Calculated properties

According to HSE06 on r²SCAN geometries, an O atom (bonded to 2 In and 2 Zn at 1.90 to 2.33 Å) in In-Ga-Zn oxide (amorphous, 1:3:6 metal atomic ratio) (sample 8, generated by quenching, no defect introduced) (remark: such values missed their lab check; a learned potential made the glass) has a ¹⁷O quadrupolar coupling constant C_Q of -2.99 MHz. At the r²SCAN+rVV10 on rev-vdW-DF2 geometries level, an ordered monolayer of the alkyne C10H18 (Si-H* + R-C≡CH → Si-CH=CHR*, R = octyl) on H-terminated Si(110) (one H per surface Si atom) (remark: not checked against measurements; a small difference, which magnifies errors) shows a reaction energy per additional molecule as coverage goes from 3.19 to 4.79 nm⁻² (negative if favourable) of -2.6 eV. At the HSE06 on r²SCAN geometries level, a Ga atom (bonded to 4 O; to 5 O without the defect; 2.78 Å from the defect) at interstitial H (charge -1; as a hydroxyl; nearest metals Ga at 2.4 Å, Ga at 2.4 Å, Ga at 2.5 Å, In at 2.6 Å and Ga at 2.8 Å) in amorphous In-Ga-Zn oxide (In:Ga:Zn = 1:4:1) (remark: such values missed their lab check; a learned potential made the glass; metals trap two of the electrons, and in HSE06 such forms are almost never as stable as charge +1; includes a lasting rearrangement of the glass) shows a C_Q(⁷¹Ga) of -23.1 MHz. According to RPBE on rescaled rev-vdW-DF2 geometries, outward diffusion of N at the Mo(100) surface (the most weakly bound atom of an adsorbed layer of 5.0 N atoms/nm² (4 per cell), with the others left on the surface, from its most stable site up to 2.15 Å deep to that on the surface) (remark: not checked against measurements) has an overall energy barrier without zero-point correction of 0.08 eV. According to PBEsol on HSE06 geometries, Ge on Al's site next to Ge on Al's site in wurtzite AlN (space group P63mc) (charge +1, spin 1/2, about Cs symmetry, nucleus: Al with 4 N at 1.87 to 1.89 Å, 3.17 Å from the atom with the most spin, mean of 2 alike) (remark: this charge is never the stable one) has a ²⁷Al C_Q of -2.51 MHz and a spin-up minus spin-down electron count in the atom's Voronoi cell of 0.005 electrons. At the vdW-DF2 level, Mo(CO)6(ads) on clean Cu(100) (molecular adsorbate, areal density 0.99 nm⁻²) (remark: the same calculation in r2SCAN+rVV10 missed its lab check; at best metastable, as a reacted form is lower in r2SCAN+rVV10) shows a ΔE_ads (negative means binding) of -0.34 eV. According to RPBE on rescaled r²SCAN geometries, the V_C–F complex in AlCTi2 (space group P6_3/mmc) (F neighboring 6 Ti, incl. C vacancy formation, μ_F from HF with H2 as product, μ_C from pure C) (remark: not checked against measurements) has an E_sol (no ZPE) of 1.95 eV and a dissolution energy with r2SCAN zero-point correction of 1.90 eV. At the CCSD(T)//ωB97X-D3(BJ) level, the electron-induced heterolytic cleavage WF5(OH) → WF4(OH)⁺ + F⁻ in the gas phase (remark: not checked against measurements) shows a thermochemical threshold at 0 K of 10.00 eV. At the PBEsol ΔSCF on r²SCAN geometries level, C on O's site next to Ga on Zr's site in monoclinic ZrO2 (space group P21/c) (charge +1, on the O site with 3 Zr at 2.05 to 2.16 Å, atom: C with 2 O at 1.43 to 1.44 Å, 1 Ga at 1.89 Å and 1 Zr at 2.40 Å, part of the defect) (remark: such values missed their lab check; less sure, as charge may have moved towards the hole) shows a C 1s core-level binding energy shift relative to interstitial C in charge state +4 of -6.09 eV. At the rev-vdW-DF2 level, SiCl2CH3_ad → CH3_ad + SiCl2_ad on NiSi(010) (Ni/Si-term., b < a < c) (remark: this method missed its lab check) shows an activation energy from the adsorbed reactant of 1.01 eV. According to transition-state theory with Eckart tunneling on PBE0-D3(BJ)//ωB97X-D3(BJ), the gas-phase reaction MoO2(acac)2 + cyclo[NHSiH2NHSiH2] → MoO(cyclo[NSiH2NHSiH2])(acac)2(OH) (second reactant: a molecular model of a silazane ring of two Si; surface modeled: silicon nitride; acac: acetylacetonate) (remark: not checked against measurements; a structure keeps a stray imaginary mode) has a log10 of the bimolecular rate constant in cm³/(molecule·s) at 100 °C (high-pressure limit) of -32.4, a log10 of the bimolecular rate constant in cm³/(molecule·s) at 200 °C (high-pressure limit) of -29.2, a log10 of the bimolecular rate constant in cm³/(molecule·s) at 300 °C (high-pressure limit) of -27.0 and a log10 of the bimolecular rate constant in cm³/(molecule·s) at 400 °C (high-pressure limit) of -25.4. At the PBEsol + harmonic transition-state theory on rescaled r²SCAN geometries and vibrations level, an additional Br atom in a-W2N (without quantum tunnelling, averaged across cells) (remark: not checked against measurements; a site's energy may be too low, if the glass itself settled; the glass itself settled at a saddle, which makes this unsure; a most stable site has a host atom moved to another place, and a lower one may have been missed; an unconverged hop may be higher; leaves out a cell with no converged saddle; for H in metallic glasses such barriers are mostly above the measured ones; a learned potential made the glass; may be off by several orders of magnitude) shows a log₁₀ D (D in m²/s) at 25 °C of -79.0, a log₁₀ D (D in m²/s) at 100 °C of -64.6 and a log₁₀ D (D in m²/s) at 400 °C of -39.2. According to r²SCAN+rVV10, the band of the Si-O stretch of O bonded to Si and Zr (one mode per cell) at the reacting site before the step Zr-O-H* + HfCl4 → Zr-O-HfCl3* + HCl (earlier: ZrCl4 binds at O-H and loses Cl as HCl, then H2O replaces the grafted group's Cl with OH, releasing HCl (three times)) on α-cristobalite SiO2(101) with a single-silanol density of 4.9 nm⁻² (computational cell 1.6 nm² in area) (remark: such values missed their lab check in r2SCAN+rVV10) has a harmonic vibrational frequency of 1039 cm-1 and a harmonic frequency ω of the deuterated analog (D for H) of 1031 cm-1. According to RPBE on r²SCAN geometries, In at the Si position (InSi) in pentatitanium trisilicide (Ti5Si3) (space group P6_3/mcm) (remark: not checked against measurements) has a defect formation energy of dissolved In, chemical potentials fixed by bulk In and bulk Si of 2.35 eV. According to r2SCAN, Cu diffusion along the symmetric tilt grain boundary of hcp Ru with boundary plane (10-11) and tilt axis [1-210] (remark: this method missed its lab check) has a relative energy of substitutional Cu, referenced to the most stable Cu state there of 0.00 eV and an excess energy of the Cu_Ru–V_Ru defect complex over the most favorable Cu state there of 1.98 eV. At the PBEsol level, Mg at the Σ7 (321)[-111] symmetric tilt grain boundary in fcc Ir (one solute atom per 0.83 nm²) (remark: only its sign in r2SCAN was checked against measurements) shows an effect of solute on work of separation, per solute atom, Rice-Wang (positive = cohesion-enhancing, negative = embrittling), ground-state solute site on either fracture surface of -1.72 eV. According to r²SCAN+rVV10, La-doped polar orthorhombic ZrO2 (Pca2₁) with La on 6.25% of cation sites and charge-compensating vacancies on 1.56% of O sites (-2% biaxially strained (001) film, disorder represented by a single Zr30La2O63 SQS, concerted polarization flip via Pbcm as the oxygens pass between cations from one side of their plane to the other) (remark: this method missed its lab check; real films switch at far lower fields) has an E_c (intrinsic, max. path slope, forward) of 15.3 MV/cm and an intrinsic coercive field from the maximum slope of the switching path, backward of 13.3 MV/cm. According to ωB97M-V//ωB97X-D3(BJ), the reaction of SiH2I2 with CH3CH(CH3)OH to form SiH2IOCH(CH3)2 and HI in the gas phase has a H(products) − H(reactants) at 298 K of -32.5 kJ/mol, a ΔG_r at 1 bar and 100 °C of -23.3 kJ/mol, a ΔG_r at 1 bar and 200 °C of -20.3 kJ/mol, a ΔG_r at 1 bar and 300 °C of -17.3 kJ/mol and a ΔG_r at 1 bar and 400 °C of -14.3 kJ/mol. At the level of a mean-field microkinetic model on RPBE//rev-vdW-DF2 (worse than guessing on published processes), an AB-type thermal ALD process for Ni2Al3 (A = CpNi(η³-allyl), B = AlH(CH3)2) on Ni2Al3(10-11) with Al termination (doses: 10 Pa for 2 s then 100 Pa for 10 s, with 5 s purges) (remark: this model missed its lab check; growth from the precursor alone may be false; the model has no sink for the precursor's carbon, so any that stays limits growth; the cycles deposit an excess of the co-reactant's metal, with solid C favoured; the co-reactant alone keeps depositing its own metal; not yet steady) shows a net GPC (Al, 300 °C) of 2800 atoms/nm² and a net GPC (Ni, 300 °C) of 0.00 atoms/nm². According to optB86b-vdW on r²SCAN geometries, Nb migration by the interstitial mechanism in Ni2Si (space group Pnma) (axes b < a < c) (remark: not checked against measurements; the whole cell distorts, so it may depend on the cell's size) has a migration energy along [010] of 1.54 eV, a 3D migration barrier of 2.22 eV and a highest saddle-point energy along the Nb diffusion path relative to bulk Nb of 5.00 eV. According to r2SCAN, Ta on Hf's site next to interstitial H in HfZrO4 (space group Pc) (net spin 0 μB at charge -2 and 1 μB at charge -3) (remark: the host also self-traps holes; such values missed their lab check) has an emission FWHM at 0 K for hole capture in charge state -3 of 0.46 eV. According to one-shot HSE06 on r²SCAN+rVV10 orbitals and geometries, a freestanding (010)-oriented ZrO2 thin film 6 cation layers thick, cut from the ferroelectric orthorhombic Pca2_1 phase (polarization along c, 2×1 supercell of 54 Å², unpassivated, 1 Al on Zr sites plus 1 H_i, dopants at the surface cation layer) (remark: the same calculation in r2SCAN+rVV10 missed its lab check) has a dopant segregation energy referenced to the central layers of the film (negative values favour segregation) of -1.417 eV per Al. At the r²SCAN ΔSCF level, the nearest metal to an H on metal at interstitial H (charge -1) in amorphous In-Zn-O with In:Zn = 1:2 (remark: not checked against measurements; a learned potential made the glass; without the cell's charged background, about 0.2 eV higher per unit of positive charge; most sites probably have a lower form) shows a site-averaged In 3d CLS (4 In sites, site BE minus mean In BE in the defect-free film) of -0.17 eV, an In 3d BE shift vs. the defect-free film's In mean (lowest of 4 In sites) of -0.33 eV and an In 3d BE shift vs. the defect-free film's In mean (highest of 4 sites occupied by In) of 0.10 eV. At the rev-vdW-DF2 level, Ru(η5-C5H5)2 adsorbed on clean Ni(111) (molecular adsorbate, areal density 1.20 nm⁻²) (remark: partly dissociated, with a bond stretched by over 18%; at best metastable, as a reacted form is lower in r2SCAN+rVV10) shows a shortest bond from adsorbate Ru to surface Ni of 2.45 Å.